Simulation summary

[HSE06 on r2SCAN+rVV10 geometries] a free-standing (011) film of 8 cation layers cut from polar orthorhombic (Pca21) Hf0.5Zr0.5O2, polar axis c, Hf and Zr in alternate planes, with 1 × (OH⁻ added on the positive face and H⁺ added on the negative face) per 37 Å² cell (remark: not checked against measurements; the bare film is only metastable): energy of reaction of the pristine film with H₂O, per charge pair formed on its faces (negative if exothermic) = -2.582 eV
[r2SCAN+rVV10] free-standing (100) slab of polar orthorhombic (Pca21) HfO₂ with 6 cation layers, top and bottom surfaces each with 3 adsorbed H₂O per 25 Å² cell, polar direction c (remark: this method missed its lab check; the bare film is only metastable): mean H₂O uptake energy per molecule, relative to the adsorbate-free film (negative if downhill) = -1.344 eV
[r2SCAN+rVV10] unsupported 5-cation-layer ZrO₂ (111) slab cleaved from the centrosymmetric orthorhombic Pbcn phase, planes indexed using lattice constants 5.0, 5.6, 5.2 Å, after adsorption of 1 HF on each face of the 48 Å² cell (remark: not checked against measurements; the Pbcn crystal isn't quite a minimum; the bare film is only metastable; it may have no barrier to the lower form; only metastable): mean HF uptake energy per molecule, relative to the adsorbate-free film (negative if downhill) = -2.571 eV
[r2SCAN on r2SCAN+rVV10 geometries] unsupported w-AlN(0001) film (P6_3mc, 6 cation layers), 2×2 cell, adsorbates: NH₂⁻ (positive face) and H⁺ (negative face), coverage 3 per 33 Å² on each face (remark: not checked against measurements; the bare film is only metastable): energy of reaction of the pristine film with NH₃, per charge pair formed on its faces (negative if exothermic) = -4.512 eV